ordered Hg$_{0.2}$Zn$_{0.8}$Te (I$\bar{4}$m2, no. 119) (+1.2% [100]/[001] shear strain) was studied in PET-OMat-S (machine-learned potential), where its energy relative to the unstrained cell equals 0.364 meV/atom and its shear stress equals 0.315 GPa. Ca$_3$As$_2$P (P$\bar{6}$2m, no. 189) (-0.75% [0001] uniaxial strain) was studied in SevenNet-0 (machine-learned potential), where its energy relative to the unstrained cell equals 0.253 meV/atom and its uniaxial stress, positive in tension equals -0.414 GPa. Within DFT-LDA, cubic monocalcium silicate perovskite (+2% [001] uniaxial strain) is found to have an energy relative to the unstrained cell of 3.242 meV/atom and a uniaxial stress, positive in tension of 5.751 GPa. CuGePS (R3m, no. 160) (+1.12% [1$\bar{1}$00]/[11$\bar{2}$0] shear strain) was studied in PET-OMAD-S (machine-learned potential), where its energy relative to the unstrained cell equals 0.217 meV/atom and its shear stress equals 0.379 GPa.